Calculated properties

r2SCAN+rVV10 run on AgSnBSe4 (space group I-4, No. 82) finished: net spin moment = 0.00 μB/atom
a learned potential, which relaxed it where DFT didn't run on LiAg2Sn (space group Fm-3m) finished: relaxed volume (MLIP only) = 17.52 A^3/atom, MLIP formation energy of the MLIP-relaxed structure = -0.226 eV per atom, E_hull (ML potential only, no DFT relaxation) = -18 meV atom⁻¹
r²SCAN run on CsCuO (space group Cmcm, No. 63) finished: ΔHf = -1.08 eV per atom
r2SCAN+rVV10 with independent particles and r2SCAN+rVV10's gap, where absorption reaches 1 per μm run on CsLuBeTe3 (space group Cmcm, No. 63) (remark: by direct transitions alone, 0.13 eV above the indirect gap) finished: absorption onset (α = 1 μm⁻¹) = 1.76 eV
r²SCAN run on MgPt (space group P213) finished: atomic volume = 16.0 A^3/atom
LDA against the same structure run on lithium tetrafluoroborate (space group I41/amd, No. 141), compare: structure finished: LDA energy above the lower-energy polymorph in the trial report = 34 meV atom⁻¹
r²SCAN run on BaIn2PbBi (space group I-4m2, No. 119) finished: net spin moment = 0.00 μB/atom
r²SCAN run on Sr2SnB6S12 (space group Cc) finished: density = 2.63 g/cc, formation energy ΔEcp relative to the most competing phases = 14 meV atom⁻¹, cohesive energy Ec = 4.67 eV per atom
r2SCAN+D4 run on YAsPoTe3 (space group P4mm, No. 99) finished: atomic volume = 29.8 A^3/atom
r2SCAN+D4 run on CdGa2Ge2Te2Br2 (space group R-3m, No. 166) finished: atomic volume = 28.5 A^3/atom
PBEsol run on CaMgCd (space group Imma, No. 74) finished: calculated electronic band gap = 0.00 eV
r2SCAN, from the optical spectrum run on CaPdCd2 (space group Cmcm, No. 63) finished: intraband plasma frequency = 5.16 eV